Calculated properties

amorphous Ga2O3, O atom (neighbours Ga at 1.82 Å (which has 4 O), Ga at 1.84 Å (5 O), Ga at 2.34 Å (4 O); 2.8 Å from the defect) at an O vacancy (charge 0; the missing O was bonded to 3 Ga; nearest metals Ga at 1.7 Å, Ga at 1.7 Å, Ga at 2.1 Å, Ga at 3.1 Å and Ga at 3.2 Å), broadened by 1 eV, energy scale aligned to the experimental peak of ZnO by LAK with a full core hole on r²SCAN geometries (remark: such values missed their lab check; a learned potential made the glass) → O K-edge XANES onset energy at σ = 0.25 Mb 532.00 eV, centre of gravity of the oxygen K-edge X-ray absorption spectrum over 528–548 eV 538.23 eV, oxygen K-edge absorption peak energy (1st of 3 peaks) 533.9 eV, position of the 2nd of 3 oxygen K-edge absorption peaks 537.3 eV, O K-edge absorption peak energy (3rd of 3 peaks) 540.0 eV
bare Rh(111), ordered monolayer of the thiol C10H5F17S (R-SH → RS* + ½ H2, R = 1H,1H,2H,2H-perfluorodecyl), 3.22 molecules per nm², 2 per cell by r²SCAN+rVV10 on rev-vdW-DF2 geometries (remark: not checked against measurements) → ΔE_rxn per molecule (vs uncoated surface + gas, negative if favourable) -3.02 eV, WF of the uncoated surface 5.24 eV
bare Ru(0001) surface, gain peak (mostly the antisymmetric deformation of CH3 bonded to C) in the infrared difference spectrum (after less before, reacting groups only, field normal to the surface, 20 cm-1 line width) of the step AlMe2(OiPr) → AlMe(OiPr)* + Me*, cell covering 1.0 square nanometres by r²SCAN+rVV10 (remark: not checked against measurements; the product may have lower forms) → integrated absorption intensity A gained per cell, as for one IR line of equal height 2.1 km/mol
pristine Ti(0001), ordered monolayer of the carboxylic acid C5H10O2 (R-COOH → RCOO* + ½ H2, R = butyl), surface density 4.49 molecules per nm², 1 in each cell by rev-vdW-DF2 (remark: this kind of calculation missed its lab check; r2SCAN+rVV10's magnetism here may be an artefact; a carboxylate has bent over, and binds through its carbon too; without spin, though the layer may be magnetic) → height of the monolayer's topmost atom above that of the uncoated surface, excluding hydrogen atoms 5.8 Å
cubic magnesium monoxide (MgO) [Fm-3m, no. 225], point defect Rh_Mg, total magnetic moment 1 μB for q = +2 and 0 μB for q = +1 by HISS → ΔQ (+2/+1) 1.01 amu^½ Å, maximum atomic displacement between charge states +2 and +1 0.08 Å
O interstitial near the amorphous SiO2/amorphous InGaZnO4 interface, 1.2 Å into the amorphous InGaZnO4 from interface 1, bonded to 1 In + 1 O at charge +2, bonded to 2 Ga + 1 In at charge -2 by HISS (remark: one site in one model; the defect moves or rebonds away from this site; not converged with the cell's size; the same calculation in HSE06 missed its lab check) → effective correlation energy U for defect charge q = -1 -0.97 eV
amorphous InGaZnO_x (In/Ga/Zn molar ratio 1/4/1), Ga atom (bonded to 4 O; to 5 O without the defect; 2.19 Å from the defect) at an O vacancy holding two H (charge +2; as one H on metal and a hydroxyl; the missing O was bonded to 2 Ga and 1 Zn; nearest metals Ga at 1.9 Å, Ga at 2.2 Å, Zn at 2.6 Å, Ga at 3.0 Å and Ga at 3.6 Å) by HSE06 on r²SCAN geometries (remark: such values missed their lab check; a learned potential made the glass) → ⁷¹Ga quadrupole coupling constant (C_Q) -34.1 MHz
hexagonal gallium mononitride, Mg_Ga-Mg_Ga pair, charge -1, spin 1/2, about Cs symmetry, nucleus: Mg with 4 N at 2.01 to 2.10 Å, part of the defect, 2.1 Å from the atom with the most spin by r²SCAN on HSE06 geometries (remark: the isotropic part lacks core polarization) → isotropic HFCC of magnesium-25 4.24 MHz, b(²⁵Mg) = (A∥ − a)/2 -1.10 MHz
additional aluminum atom in the amorphous GeSe matrix, total cell charge +3, mean over cells of the lowest-energy site by DFT-r2SCAN (remark: a learned potential made the glass) → Al Bader charge 2.16 e, spin moment of the whole cell (N↑ − N↓) 0.0 μB
amorphous InGaZnO_x (In/Ga/Zn molar ratio 1/3/6), O atom (bonded to 1 In and 2 Ga; 3.55 Å from the defect) at an O vacancy holding one H (charge +1; as H on metal; the missing O was bonded to 1 Ga and 3 Zn; nearest metals Zn at 1.8 Å, Zn at 1.8 Å, Zn at 2.7 Å, Zn at 2.9 Å and Ga at 2.9 Å) by HSE06 on r²SCAN geometries (remark: such values missed their lab check; a learned potential made the glass; includes a lasting rearrangement of the glass) → ¹⁷O quadrupole coupling C_Q (eQV_zz/h) 5.59 MHz
wurtzite-type AlN with beryllium substituted on 16.7% and titanium on 16.7% of the cation sites, zero stress, single Al32Be8Ti8N48 SQS, lowest-energy unconstrained switching path found, 48 f.u. reversed by r²SCAN+rVV10 → cell volume per cation at the saddle point 20.80 Å^3, ratio of lattice constants c/a at the transition state 1.589, calculated band gap E_g (at the transition state) 1.83 eV
a free-standing (0001) film of 6 cation layers cut from hexagonal (P-3m1) La2O3, indexed on a 3.9 × 3.9 × 6.1 Å cell, 2×2 cell, bare, doped with 2 N for O and 1 O vacancy per 53 Å² cell, dopants in the outermost cation layer by r²SCAN+rVV10 (remark: not checked against measurements) → mean cation CN of N 6, avg. bond length (N) 2.690 Å, mean QTAIM charge of N -1.75 e, shortest N–N distance 3.93 Å, minimum N–oxygen vacancy separation 2.80 Å, average change in host bond vectors far from the dopant sites 0.01 Å
orthorhombic rhodium monosilicide (RhSi) [Pnma, no. 62], point defect Zn_Rh, Δμ_i ≤ 0 and vacancy E_f ≥ 0 as the only bounds on the rich limits, no limits from other compounds by RPBE on r²SCAN geometries (remark: not checked against measurements) → dissolution energy of Zn from bulk Zn (Rh-rich) 1.98 eV, dissolution energy of Zn from bulk Zn (Si-rich) 0.40 eV
amorphous Ga-Zn oxide (Ga:Zn = 1:1), Ga atom (bonded to 4 O at 1.83 to 1.92 Å) (the lower in coupling of 2 such), defect-free, quenched sample 5 by LAK on r²SCAN geometries (remark: such values missed their lab check; a learned potential made the glass) → ⁷¹Ga quadrupole coupling constant (C_Q) 12.9 MHz
SiH3SiH2 adsorbed on the Si-terminated NiSi2(111) surface pre-covered by 9.5 Cl nm⁻², 1.15 nm² of surface per periodic cell by RPBE//rev-vdW-DF2 (remark: the same calculation in rev-vdW-DF2 missed its lab check on clean surfaces; the surface itself rearranges; the layer rearranges into a higher form than its reference, and a lower one may exist) → formation energy relative to SiH4(g) and H2(g) 1.86 eV, E_ads − E_ads(clean surface), positive if weaker 2.01 eV
amorphous Ga-Zn oxide (Ga:Zn = 1:5), Zn atom (bonded to 4 O; 3.28 Å from the defect) at an O vacancy with one H 2.6 Å away (charge -1; as H on metal; the missing O was bonded to 1 Ga and 2 Zn; the metals nearest to the vacant site are Zn at 1.4 Å, Zn at 1.5 Å, Zn at 1.8 Å, Ga at 2.5 Å and Zn at 2.9 Å) by LAK on r²SCAN geometries (remark: such values missed their lab check; a learned potential made the glass; it may ionize in a larger cell; metals trap two of the electrons, and in HSE06 such forms are almost never as stable as charge +1) → C_Q(⁶⁷Zn) 12.4 MHz
zircon (ZrSiO4), point defect Au_i by DFT-r2SCAN → closest gold–oxygen distance, charge state +4 1.97 Å, closest gold–oxygen distance, charge state +3 1.96 Å, closest gold–oxygen distance, charge state +2 2.02 Å, closest gold–oxygen distance, charge state +1 2.03 Å
fluorinated bixbyite Y2O3(111), with 9.3 F per nm², etch step *YF3 + *O + HF(g) + HF(g) → *YF3-F + *O-H + HF(g) (HF splitting its H-F bond over YF3 and O, with a second HF as the proton's relay), 1.94 nm² cell by HSE06-D3(BJ)//r²SCAN+rVV10 (remark: not checked against measurements; a better way to the gas may need less; the surface has many forms, and lower ones may exist) → effective barrier (largest energy rise from an earlier to a later state along the pathway, including desorption) 1.47 eV
O-doped Ge (Fd-3m, 3.4×10²⁰ cm⁻³, 0.781 at.% substitutional O), periodic array of neutral dopants, at the undoped r2SCAN lattice, second-lowest competing form, site symmetry -43m by DFT-r2SCAN (remark: not checked against measurements) → ΔE with respect to the energetically preferred structure of site symmetry mm2 0.32 eV, mean nearest-neighbour distance of oxygen 2.231 Å, O displacement from the substitutional site 0.00 Å
single-layer ZrS2 stacked on polar single-layer CuGaP2Se6, (√3×√3)R30° on (1×1), polar layer strained to fit, with ZrS2 on its Cu-bearing face and its dipole pointing toward that face by rev-vdW-DF2 with spin-orbit coupling (remark: not checked against measurements) → valence-band maximum (VBM) referenced to the upper vacuum level, at the zone-folded Γ point of the supercell -5.686 eV, layer 1 contribution to the VBM (layers counted from the bottom) 99 %, layer 2 contribution to the VBM (layers counted from the bottom) 1 %, conduction-band minimum referenced to the vacuum level above the slab, at M (folded supercell BZ) -5.494 eV, projected weight of the lowest-energy conduction band state on layer 1 from the bottom 3 %, projected weight of the lowest-energy conduction band state on layer 2 from the bottom 97 %
a-SiO2 with OH:Si = 1:6 (Si36O75H6 cell), reaction Si-O + H2S → Si-SH + H-O of one molecule with one Si-O bond, product of attack on a representative 1.59 Å Si–O bond, attacked Si initially coordinated by 4 O, leaving O by 2 Si at 172° to that bond by r²SCAN+rVV10 (remark: the glass is a bond-switching model; the attacked bond doesn't fully break) → r(Si_attacked–O_leaving) 1.93 Å, interatomic distance from the attacked Si center to the S of the reacting molecule 2.20 Å, distance between the attacking molecule's sulfur and the transferring hydrogen 3.63 Å, distance between the leaving O and the transferred H 0.98 Å
hydroxylated monoclinic HfO2(-111) with terminal and bridging OH densities of 2.3 and 2.3 nm⁻² respectively, band of the W-F stretch of F bonded to Hf and W (mixed with the Hf-F stretch of F bonded to Hf and W; skeletal bend at W bonded to five F and two O; one mode per cell) at the reacting site after the step O-H* + WF6 → O-WF5* + HF, cell covering 1.3 square nanometres by DFT-PBEsol (remark: such values missed their lab check in r2SCAN+rVV10; other bonds also changed, which the equation doesn't show; the product may have lower forms) → band position (harmonic approximation) 391 cm-1
non-crystalline In-Ga oxide of metal composition In:Ga = 1:5, Ga atom (bonded to 4 O at 1.81 to 1.84 Å), quenched sample no. 3, free of defects by r²SCAN with semicore states (remark: such values missed their lab check; a learned potential made the glass) → ⁷¹Ga quadrupole coupling constant (C_Q) 16.3 MHz
twin boundary on the (43-71) plane of WC-type TaN by r²SCAN + Landauer transport (remark: this method missed its lab check on pure metals' clean boundaries; a lower structure may exist; sensitive to the cell, as the crystal has few channels) → RA 158 fΩ m², average probability of electron reflection 84.6 %, Landauer–Büttiker conductance per unit area 0.005337 ×10¹⁵ S/m²
first intermediate in the aqueous cleavage of the Si-O bond of Si(OSiH3)F2-OSiH3 (a cluster model of SiO2) by F⁻, 6 further explicit waters, etchant at 1 mol/L, associative path; at this point: adduct by ωB97M-V/SMD//B3LYP-D4 → Si(central)–O(leaving) Wiberg index 0.67, net atomic charge of the silicon centre from intrinsic atomic orbitals 1.99 e, IAO charge on the leaving O -1.01 e
pristine Pt(111), ordered monolayer of the thiol C2H6S (R-SH → RS* + ½ H2, R = ethyl), surface density 5 molecules per nm², 1 in each cell by rev-vdW-DF2 (remark: this kind of calculation missed its lab check; such changes were mostly too negative) → work function difference (coated minus uncoated) -2.37 eV
2H-molybdenum(IV) sulfide, Ta_Mo-N_S pair, 2H stacking, cell parameters taken from experiment, defect charge 0 by DFT-r2SCAN (remark: such values missed their lab check, which had only other elements) → S 2p XPS binding energy shift from the pristine host (initial-state approximation, one atom 4.0 Å away from the defect center) -0.12 eV, S 2p XPS binding energy shift from the pristine host (initial-state approximation, one atom 4.1 Å away from the defect center) -0.12 eV, Mo 3d XPS binding energy shift from the pristine host (initial-state approximation, one atom 4.1 Å away from the defect center) -0.10 eV
CdTe (F-43m) with N on 3.12% of the Te sites (4.5×10²⁰ cm⁻³), periodic array of neutral dopants, at the undoped r2SCAN+rVV10 lattice by DFT-r2SCAN (remark: not checked against measurements) → mean normal strain (ε_xx + ε_yy + ε_zz)/3 on freeing the cell -0.788 %, lattice strain Δa/a_0 normalised by the number of dopant atoms per unit volume -17.46 Å^3, calculated bandgap shift caused solely by the dopants' lattice strain 0.077 eV
a Si dangling bond (backed by three Si) with added S near the interface of HfO2 on Si(001), 0.6 Å into the Si from interface 1, the upper (001) face of Si against HfO2 by HISS (remark: one site in one model; one charge is only metastable; a lower structure may be missing; the passivant also bonds to other atoms; the defect moves or rebonds away from this site; a nearby site is lower; a lower state of another sort isn't counted; includes a wider rearrangement of the stack; the same calculation in HSE06 missed its lab check) → E_t − E_v (+1/0), Si -0.27 eV
cubic carbon (C) [Fd-3m, no. 227], interstitial H at the perfect 60° dislocation, Burgers vector 1/2⟨110⟩, line along ⟨110⟩, glide plane (111), core structure: glide set, with a 5/7 ring and its core atoms paired along the line, one defect per 10.1 Å of line by DFT-r2SCAN (remark: not checked against measurements) → ε(+1/0) − E_VBM,bulk at the core 0.21 eV, ε(0/-1) − E_VBM,bulk at the core 2.47 eV, bulk defect level (+1/0) above E_v 1.00 eV, bulk defect level (0/-1) above E_v 3.39 eV
gaseous SiMe3(NH2), name: aminotrimethylsilane by binary-encounter-Bethe (BEB) theory on G0W0 levels//ωB97X-D3(BJ) (remark: not checked against measurements) → total electron-impact ionization cross section at 70 eV 16.0 Å², total electron-impact ionization cross section at 100 eV 15.4 Å², total electron-impact ionization cross section at 200 eV 12.0 Å², total electron-impact ionization cross section at 500 eV 6.89 Å², total electron-impact ionization cross section at 1000 eV 4.14 Å²
gas-phase ligand-exchange reaction TaH3Cl2 + SiH4 → TaH4Cl + SiH3Cl by r²SCAN-D4//ωB97X-D3(BJ) (remark: not checked against measurements) → enthalpy change from reactants to products at 298 K 128.5 kJ/mol